LuN2V (space group #194) (keeping the LuNbN2 lattice) was studied in HSE06, where its computed energy band gap equals 0.3 eV.
Within HSE06, AgCuSc2Se4 (space group I-42m) (+1.5% uniaxial strain along [001]) is found to have a computed energy band gap of 2.3 eV.